DFT results

compound & space group & theory & shear modulus μ [GPa] & Young's modulus E [GPa] \\
\hline
GaPd$_{2}$Mg$_{2}$ & Immm & r²SCAN & 31 & 84 \\
Au2TiAl & Fm-3m & PBEsol & 27 & 75 \\